With r2SCAN, we obtain for a pair of substitutional titanium (replacing molybdenum) and interstitial boron atoms in Mo (Im3̄m) (3.50 Å pair in a 108-site cell, 2 host atoms common to both first shells, B–Mo coordination number 6) an excess relaxation volume of the pair over the two separated defects combined of 0.1 Å^3, a max. displacement of a matrix atom of 0.42 Å, a Ti Bader charge of 1.21 e, a nearest Ti–Mo separation of 2.75 Å, an off-centre shift of titanium relative to its lattice site of 0.02 Å and a B Bader charge of -1.01 e.
With r2SCAN, we obtain for the O-S pair (both atoms off-center substitutionals on Ir sites) in Ir (Fm3̄m) (supercell of 108 sites, O and S 2.73 Å apart on sites 2.72 Å apart, no host atom adjacent to both, 3 Ir around O, 3 Ir around S) an excess relaxation volume of the pair over the two separated defects combined of 0.0 Å^3, a max. displacement of a matrix atom of 0.12 Å, an O Bader charge of -0.81 e, a nearest O–Ir separation of 1.99 Å, an off-centre shift of oxygen relative to its lattice site of 1.13 Å and a S Bader charge of -0.17 e.
With r2SCAN, we obtain for interstitial H paired with interstitial O in Ru (P6₃/mmc) (supercell: 96 sites, separation: 2.05 Å, shared host neighbors: none, Ru neighbors: 3 for H, 4 for O) an excess relaxation volume of the pair over the two separated defects combined of 0.2 Å^3, a max. displacement of a matrix atom of 0.38 Å, a H Bader charge of -0.20 e, a nearest H–Ru separation of 1.76 Å, an O Bader charge of -0.96 e and a nearest O–Ru separation of 1.89 Å.